Simulation summary

SiO2 (amorphous, dried, strained and exposed Si, free OH: 1.4/nm²), C atom (bonded to 3 H and Si; C-Si 1.84 Å) of intact adsorbed SiMe3(OEt), surface coverage 0.69 nm⁻²; r²SCAN+rVV10 (remark: one small patch, and a learned potential made the glass; the surface is metastable, as it has a lower form); bond length C-H 1.09 Å; height above the adsorbate-free surface's top heavy atom 0.5 Å